Simulation summary

monoclinic AgGaSO in C2, #5
functional: HSE
remark: doubtful: a label or description may not fit the structure that was computed
theoretical E_gap: 1.19 eV

MgAlInPbO6 in R3
functional: HSE
theoretical E_gap: 2.94 eV

nickeline (NiAs) in P63/mmc, +3% biaxial strain in the (10-10) plane, other dimensions held
functional: GGA-PBEsol
theoretical E_gap: 0.00 eV
measured: unstrained NiAs (niccolite, P63/mmc): band gap 0 eV (metallic, no gap)

rhombohedral NaBi2TaO6 in R3, #146, R3 ordered phase, 46% dissimilar pairs
functional: GGA-PBEsol
theoretical E_gap: 2.44 eV

tetragonal ordered BaSe0.8Te0.2 in I4/m, #87
functional: revPBE0
theoretical E_gap: 3.45 eV

L21-TiNi2Al, +0.8% (001) biaxial strain
functional: r²SCAN
theoretical E_gap: 0.00 eV
measured: unstrained TiNi2Al (Heusler, Fm-3m): band gap 0 eV (a metal, no gap)

monoclinic C12H6Se6 in C2/c, #15
functional: HSE06+D3(BJ)
theoretical E_gap: 1.67 eV

tetragonal Ru2NiGeSi2 in P4/mmm, #123
functional: HSE
theoretical E_gap: 0.00 eV